DFT results

Task: estimate the SG4 result for S3 Sn2 Te3 Zr1 (P3m1, No. 156) (remark: doubtful: it includes the strain energy of another functional's geometry).
Answer: formation energy -0.5 eV/atom

Task: estimate the PET-MAD-S 1.6 (machine-learned potential) result for Hf5Ir4Pd (P4/mmm).
Answer: formation energy -0.9 eV/atom

Task: estimate the PBEsol result for B2 Ga1 Sb3 (Imm2, No. 44).
Answer: formation energy 0.3 eV/atom

Q: What does PBEsol give for Ba1 Cd1 H1 N1 (P63mc, No. 186) (remark: doubtful: two programs disagree under PBEsol)?
A: The formation energy is -0.2 eV/atom.

Q: What does r2SCAN give for C8 Cr1 Si4 Zr3 (P1, No. 1) (remark: doubtful: it includes the strain energy of another functional's geometry)?
A: The formation energy is -0.1 eV/atom.

Q: What does PET-OMat-S (machine-learned potential) give for Ge4 In1 La4 Sn1 (P4/m, No. 83)?
A: The formation energy is -0.8 eV/atom.

Task: estimate the HSE06 result for C1 Co1 Y1 (P42/mmc, No. 131) (remark: doubtful).
Answer: formation energy -0.4 eV/atom

Q: What does HSE06 give for beta-lutetium disilicate?
A: The formation energy is -3.4 eV/atom.